Calculated properties

According to r2SCAN+rVV10, palladium lead telluride (Pd2Pb5Te2) (R-3m) has a computed band-gap energy of 0.0 eV.

According to HSE06+D3, Ga2As2H2ICl (Pm) has a computed band-gap energy of 1.6 eV.

At the r2SCAN+U level, beryllium aluminum chromium oxide (Be4Al7CrO16) (Pm) shows a computed band-gap energy of 4.2 eV.

According to G0W0 with spin-orbit coupling, Cs3Li2ScCl2F6 (P-3m1) has a computed band-gap energy of 8.7 eV.